{"formula": "CePdP", "sg": "P63/mmc, no. 194", "xc": "r2SCAN+rVV10", "maximum local moment m_max [μB]": 0.97, "net magnetization [T]": 0.00, "absolute spin polarisation at the Fermi level [%]": 0.0, "E(lowest non-FM order) − E(FM) [meV per magnetic atom]": -3}
{"formula": "GdZnGa", "sg": "P-6m2, no. 187", "xc": "r²SCAN", "maximum local moment m_max [μB]": 7.24, "net magnetization [T]": 1.44, "absolute spin polarisation at the Fermi level [%]": 1, "E(lowest non-FM order) − E(FM) [meV per magnetic atom]": 36}